Simulation summary

- TaMo4(110) surface (I4/m), 5.0 Å film: EAM (force field) surface energy 2.45 J/m2
- orthorhombic tridymite (SiO2) (C2221), (110) surface, 13.2 Å film: MACE-MPA-0+D3(BJ) (machine-learned potential) surface energy 1.85 J/m2; vs measured: SiO2 (amorphous): mean surface energy = 0.26 J/m² (siloxane (Si-O-Si) surface)
- wurtzite CdTe(11-20) surface (P6_3mc), 9.2 Å film: PBE (remark: doubtful: it includes the strain energy of another functional's geometry) surface energy 0.16 J/m2
- rock-salt BaTe(110) surface, 9.8 Å film: PBE (remark: doubtful: it includes the strain energy of another functional's geometry) surface energy 0.56 J/m2
- W2MoSi6(001) surface (C222), 13.2 Å film: r²SCAN surface energy 2.11 J/m2
- MoAl5(10-10) surface (P6_322), 12.7 Å film: optB88-vdW (remark: doubtful: it includes the strain energy of another functional's geometry) surface energy 1.95 J/m2
- HfMoN2(11-20) surface (P-6m2), 7.4 Å film: vdW-DF-C09 (remark: doubtful: it includes the strain energy of another functional's geometry) surface energy 2.12 J/m2
- NbW2Mo2(010) surface (Fmmm), 4.5 Å film: PBEsol surface energy 3.07 J/m2
- HfTiGe2Si2(110) surface (F222), 8.6 Å film: PET-OMat-S (machine-learned potential) surface energy 1.74 J/m2
- Ga3As2Sb(100) surface (I-4m2), 10.3 Å film: PBEsol surface energy 0.63 J/m2
- CrSe (P63/mmc), (11-20) surface, 7.4 Å film: PBEsol (remark: not the ground state) surface energy 0.73 J/m2
- NbTaSi2(010) surface (Amm2), 6.5 Å film: PBE surface energy 2.07 J/m2